DFT results

formula	case	theory	remark	slab energy in excess of the bulk crystal divided by the total area of both surfaces [J/m^2]	energy with respect to the bulk monoclinic (P21/c) phase [meV per cation]	vacuum level step across the film (positive-polarization side minus negative-polarization side) [eV]
a free-standing (001) film of 6 cation layers cut from polar orthorhombic (Pca21) Hf0.5Zr0.5O2	polar axis c, Hf and Zr in alternate planes, with 1 × (O²⁻ added on the positive face and O²⁻ taken off on the negative face) per 26 Å² cell, faces named by its polarization as cut	r2SCAN+rVV10	not checked against measurements; the film left that phase as it relaxed, and what it became depends on the search	1.779	528.8	0.00